{"compound": "three-coordinated fluorine in 4.6-nm-thick HfO2 on top of 1.6-nm-thick SiO2 with a dipole potential step of +0.4 V", "method": "HSE06 trap levels in a multiphonon trap-assisted tunnelling and Tsu-Esaki device model", "log10 gate leakage (A/cm^2)": -6.47}